Computed values

When P incorporated on the C sublattice (site 3 of 6) in TaSi5C6 [P3m1] (1 out of 24) is calculated with GFN1-xTB (tight binding), the N(E) within ~0.4 eV of E_F is 0.195 states/eV per atom.

We ran GGA-PBEsol on the Cs-Ba-Na compound Cs4BaNa7 [P-3m1] and found that its N(E) within ~0.4 eV of E_F is 0.700 states/eV per atom and its enthalpy of mixing ΔH_mix from the P63/mmc end members CsBa2 and CsNa2 is 14.88 meV/atom.